Ag$_{3}$V$_{5}$O$_{14}$ in #157 | DFT-r2SCAN | volume per atom: 13.5 Å³ per atom
CoSiP$_{3}$ in #4 | DFT-r2SCAN | volume per atom: 14.7 Å³ per atom